Simulation summary

We ran ωB97M-V//ωB97X-D3(BJ) on gaseous InMe2(SiCl3) (name: dimethyl(trichlorosilyl)indium) and found that its ΔE_relax (cation, neutral geometry → cation geometry) is -0.91 eV and its anion energy change on optimisation from the neutral molecule's geometry is -0.67 eV.

When gaseous NbEtF4 (name: ethyltetrafluoroniobium) is calculated with ωB97M-V//ωB97X-D3(BJ), the ΔE_relax (cation, neutral geometry → cation geometry) is -1.36 eV and the anion energy change on optimisation from the neutral molecule's geometry is -0.65 eV.

When gaseous MoCl2(CO)2 (name: dicarbonyldichloromolybdenum) is calculated with ωB97M-V//ωB97X-D3(BJ), the ΔE_relax (cation, neutral geometry → cation geometry) is -0.46 eV and the anion energy change on optimisation from the neutral molecule's geometry is -0.41 eV.

When gaseous NiHCl (name: chlorohydridonickel) is calculated with ωB97M-V//ωB97X-D3(BJ), the energy change on relaxation and rearrangement of the cation after vertical ionization is -2.99 eV and the anion energy change on optimisation from the neutral molecule's geometry is -0.23 eV.